r²SCAN gives ordered RbAlSn₀.₅Si₀.₅ (space group P4mm) a calculated E_gap of 0.00 eV.
HSE06 predicts that FrK(ClO4)2 (space group R-3m) has a calculated E_gap of 7.67 eV.
HSE06 gives Ni₂CoSb (space group P4/mmm) a calculated E_gap of 0.00 eV.
r²SCAN gives ordered Sr₀.₇₅Ca₀.₂₅Au (space group Im3̄m) a calculated E_gap of 0.00 eV.
HSE06 predicts that ordered MoTe₁.₅S₀.₅ (space group P3m1) has a calculated E_gap of 0.58 eV.
HSE06 gives (NH4)2CdNi(SCN)6 (space group P21/c) a calculated E_gap of 4.34 eV.
HSE06 gives Ba₂Sb₂Te (space group I4/mmm) a calculated E_gap of 0.00 eV.
HSE06 predicts that TlZn4Sb3O12 (space group R3) has a calculated E_gap of 3.30 eV.
HSE06 predicts that K2Mg2Be3F12 (space group P213) has a calculated E_gap of 9.47 eV.
HSE06 predicts that SrPrCuSe₃ (space group Pnma) (remark: 4f levels left out) has a calculated E_gap of 1.79 eV.
HSE06 predicts that Zr₅O₂N₅ (space group Cm) has a calculated E_gap of 0.00 eV.
HSE06 gives Fe₂Ni₂Pd₃ (space group C2/m) a calculated E_gap of 0.00 eV.
HSE06 predicts that V₃Cr₂Ga₃ (space group Imm2) has a calculated E_gap of 0.00 eV.
r²SCAN+rVV10 gives C₈H₁₀Li₄O₁₃ (space group C222₁) a calculated E_gap of 4.98 eV.
HSE06 gives Be2GeSiP4 (space group I-4) a calculated E_gap of 1.57 eV.
HSE06 gives cubic cesium potassium antimonide a calculated E_gap of 1.77 eV. In the lab, it shows a band gap of 1.0 eV (cubic, p-type photocathode).
r²SCAN+rVV10 predicts that ordered K₀.₅Li₀.₅SnCl₃ (space group P1) has a calculated E_gap of 3.41 eV.
r²SCAN predicts that K₂LaNb₆Cl₁₈ (space group R3̄) has a calculated E_gap of 0.37 eV.
HSE06 predicts that K₃Ca₂H₇ (space group I4/mmm) has a calculated E_gap of 4.38 eV.
HSE06 predicts that NaP₇ (space group I4₁/acd) has a calculated E_gap of 2.48 eV.
HSE06 predicts that Rb₂SmYSe₄ (space group P2/m) (remark: 4f levels left out) has a calculated E_gap of 2.70 eV.
r²SCAN+rVV10 predicts that copper(II) tetracyanoborate (CuB₂C₈N₈) (space group C2/m) has a calculated E_gap of 1.63 eV.
HSE06 gives Rb₂VSe₃ (space group C2/m) a calculated E_gap of 2.24 eV.
HSE06 gives Sr₃Ga₂N₄ (space group C2/c) a calculated E_gap of 2.74 eV.